gaseous Mo(MeCp)(CO)(NO) (name: carbonyl(methylcyclopentadienyl)(nitrosyl)molybdenum) was studied in ωB97X-D3(BJ), where its shortest Mo-C distance (center to ligand) equals 1.972 Å, its longest Mo-C distance (center to ligand) equals 2.387 Å, its Mo-N distance equals 1.773 Å, its C-Mo-MeCp angle equals 120 degrees, its C-Mo-N angle equals 92 degrees and its MeCp-Mo-N angle equals 123 degrees.
Within ωB97X-D3(BJ), gaseous Mo(CO)4(CNMe) (name: tetracarbonyl(methyl isocyanide)molybdenum) is found to have a shortest Mo-C distance (center to ligand) of 1.928 Å, a longest Mo-C distance (center to ligand) of 2.136 Å, a smallest C-Mo-C angle of 88 degrees and a largest C-Mo-C angle of 179 degrees.
Within ωB97X-D3(BJ), gaseous Mo(PhEt)(CO)2⁺ (doublet, cation of: dicarbonyl(ethylbenzene)molybdenum) is found to have a shortest Mo-C distance (center to ligand) of 2.034 Å, a longest Mo-C distance (center to ligand) of 2.373 Å, a C-Mo-C angle of 83 degrees and a C-Mo-PhEt angle of 124 degrees.
gaseous Mo(EtCp)(NO)⁺ (doublet, cation of: (ethylcyclopentadienyl)(nitrosyl)molybdenum) was studied in ωB97X-D3(BJ), where its shortest Mo-C distance (center to ligand) equals 2.213 Å, its longest Mo-C distance (center to ligand) equals 2.322 Å, its Mo-N distance equals 1.802 Å and its EtCp-Mo-N angle equals 122 degrees.
gaseous MoCpMe⁺ (quartet, cation of: (cyclopentadienyl)(methyl)molybdenum) was studied in ωB97X-D3(BJ), where its shortest Mo-C distance (center to ligand) equals 2.071 Å, its longest Mo-C distance (center to ligand) equals 2.385 Å and its C-Mo-Cp angle equals 153 degrees.
gaseous Mo(MeCp)(CO) (name: carbonyl(methylcyclopentadienyl)molybdenum) was studied in ωB97X-D3(BJ) (remark: a ground state's spin is unsure), where its shortest Mo-C distance (center to ligand) equals 1.933 Å, its longest Mo-C distance (center to ligand) equals 2.339 Å and its C-Mo-MeCp angle equals 120 degrees.
gaseous Mo(CO)5(NCMe) (NCMe: acetonitrile) was studied in PBE0-D3(BJ), where its shortest Mo-C distance (centre to ligand) equals 1.979 Å, its longest Mo-C distance (centre to ligand) equals 2.043 Å, its Mo-N distance (centre to ligand) equals 2.179 Å, its intrinsic atomic orbital charge on the central Mo equals 0.26 e and its Bader charge on the central Mo equals 1.37 e.
Within ωB97X-D3(BJ), gaseous Mo(PhEt)(CO) (name: carbonyl(ethylbenzene)molybdenum) is found to have a shortest Mo-C distance (center to ligand) of 1.991 Å, a longest Mo-C distance (center to ligand) of 2.267 Å and a C-Mo-PhEt angle of 124 degrees.
Within ωB97X-D3(BJ), gaseous MoCpCl(CO)3⁺ (doublet, cation of: tricarbonylchloro(cyclopentadienyl)molybdenum) is found to have a shortest Mo-C distance (center to ligand) of 2.041 Å, a longest Mo-C distance (center to ligand) of 2.365 Å, a Mo-Cl distance of 2.370 Å, a smallest C-Mo-C angle of 86 degrees, a largest C-Mo-C angle of 142 degrees and a smallest C-Mo-Cl angle of 76 degrees.
gaseous Mo(MeCp)(CO)2(NO)⁺ (doublet, cation of: dicarbonyl(methylcyclopentadienyl)(nitrosyl)molybdenum) was studied in ωB97X-D3(BJ), where its shortest Mo-C distance (center to ligand) equals 2.112 Å, its longest Mo-C distance (center to ligand) equals 2.337 Å, its Mo-N distance equals 1.803 Å, its C-Mo-C angle equals 99 degrees, its smallest C-Mo-MeCp angle equals 121 degrees and its largest C-Mo-MeCp angle equals 122 degrees.
Within ωB97X-D3(BJ), gaseous MoCp2Me⁺ (triplet, cation of: bis(cyclopentadienyl)(methyl)molybdenum) (remark: a ground state's spin is unsure) is found to have a shortest Mo-C distance (center to ligand) of 2.182 Å, a longest Mo-C distance (center to ligand) of 2.331 Å, a smallest C-Mo-Cp angle of 106 degrees, a largest C-Mo-Cp angle of 107 degrees and a Cp-Mo-Cp angle of 147 degrees.
Within ωB97X-D3(BJ), gaseous Mo(allyl)(CO)⁺ (quintet, cation of: (allyl)(carbonyl)molybdenum) (remark: a ground state's spin is unsure) is found to have a shortest Mo-C distance (center to ligand) of 2.184 Å, a longest Mo-C distance (center to ligand) of 2.324 Å and a C-Mo-allyl angle of 129 degrees.
Within ωB97X-D3(BJ), gaseous MoCp2Br2 (name: dibromobis(cyclopentadienyl)molybdenum) is found to have a shortest Mo-C distance (center to ligand) of 2.215 Å, a longest Mo-C distance (center to ligand) of 2.365 Å, a Mo-Br distance (center to ligand) of 2.584 Å, a Br-Mo-Br angle of 82 degrees, a smallest Br-Mo-Cp angle of 106 degrees and a largest Br-Mo-Cp angle of 107 degrees.
gaseous MoCp(allyl)(CO)2⁺ (doublet, cation of: (allyl)dicarbonyl(cyclopentadienyl)molybdenum) was studied in ωB97X-D3(BJ), where its shortest Mo-C distance (center to ligand) equals 2.036 Å, its longest Mo-C distance (center to ligand) equals 2.343 Å, its C-Mo-C angle equals 89 degrees, its C-Mo-Cp angle equals 112 degrees, its C-Mo-allyl angle equals 106 degrees and its Cp-Mo-allyl angle equals 125 degrees.
Within ωB97X-D3(BJ), gaseous Mo(EtCp)H2⁻ (quintet, anion of: (ethylcyclopentadienyl)dihydridomolybdenum) (remark: a ground state's spin is unsure) is found to have a shortest Mo-C distance (center to ligand) of 2.469 Å, a longest Mo-C distance (center to ligand) of 2.504 Å, a Mo-H distance (center to ligand) of 1.796 Å, a smallest EtCp-Mo-H angle of 129 degrees, a largest EtCp-Mo-H angle of 131 degrees and a H-Mo-H angle of 100 degrees.
gaseous Mo(allyl)2⁺ (quartet, cation of: bis(allyl)molybdenum) was studied in ωB97X-D3(BJ), where its shortest Mo-C distance (center to ligand) equals 2.172 Å, its longest Mo-C distance (center to ligand) equals 2.334 Å and its allyl-Mo-allyl angle equals 153 degrees.